DFT results

With HSE06 on r2SCAN geometries, we obtain for an In atom (bonded to 4 O at 2.03 to 2.08 Å) in low-density amorphous InGaZnO₄ (4.75 g/cm³) (defect-free, quenched sample 6) (remark: such values missed their lab check, which had only other elements; a learned potential made the glass; the sign means little, as η is near 1) a C_Q (e²qQ/h) of ¹¹⁵In of -107 MHz.